When AlInS2 (C2/m, monoclinic) is calculated with LDA (remark: doubtful: it includes the strain energy of another functional's geometry), the formation energy is -0.9 eV per atom. When NbPdGe (P63/mmc) is calculated with r2SCAN, the formation energy is -0.4 eV per atom.